Calculated properties

Compound & Symmetry & Method & Lowest optical phonon frequency at Γ (imaginary shown as negative) [cm^-1] & λ$_{e}$-ph & Conduction-electron mean free path at 300 K [nm] \\
\hline
Mo$_{3}$Ta$_{5}$ & Im-3m & GGA-PBEsol & 129.3 & 0.618 & 6.475 \\